{"formula": "BaMn(CO₃)₂", "sg": "R3̄, No. 148", "case": "(011̄2) surface plane, O-terminated, with C, O, O and BaMn beneath", "xc": "r2SCAN+U", "Δz of surface O (positive away from the slab center) [Å]": -1.74}
{"formula": "monoclinic Ag₂CO₃", "case": "(100) surface plane, terminated by 2 O, with 2 Ag beneath", "xc": "DFT (r2SCAN)", "Δz of surface O (positive away from the slab center) [Å]": 0.03}
{"formula": "Fe10O11", "sg": "P-1", "case": "(010) surface, ending in half a plane of O over Fe and O", "xc": "r2SCAN+U", "Δz of surface O (positive away from the slab center) [Å]": -0.19}
{"formula": "ZnMn₂Te₄", "sg": "Fd3̄m, No. 227", "case": "(111) surface plane, terminated by half a layer of Mn, with Zn beneath", "xc": "r2SCAN+rVV10", "Δz of surface Mn (positive away from the slab center) [Å]": -0.40}
{"formula": "Sn₃Te₂Se", "sg": "P3̄m1, No. 164", "case": "(101̄0) surface plane, terminated by half a layer of SnSe, with SnTe beneath", "xc": "r2SCAN+rVV10", "Δz of surface Se (positive away from the slab center) [Å]": -0.26, "Δz of surface Sn (positive away from the slab center) [Å]": -0.23}
{"formula": "YPtSi", "sg": "Pnma, No. 62", "case": "(100) surface plane, terminated by half a layer of Y, with Si, Pt, Pt, Si and 2 Y beneath", "xc": "DFT (r2SCAN)", "Δz of surface Y (positive away from the slab center) [Å]": -0.27}
{"formula": "RhPtIn₄", "sg": "P4/mmm, No. 123", "case": "(101) surface plane, terminated by 2 In, with RhPt beneath", "xc": "DFT (r2SCAN)", "Δz of surface In (positive away from the slab center) [Å]": -0.09}
{"formula": "Hf2Ti2C3", "sg": "C2/m", "case": "(201) surface, ending in Ti over C", "xc": "DFT (r2SCAN)", "Δz of surface Ti (positive away from the slab center) [Å]": -0.11}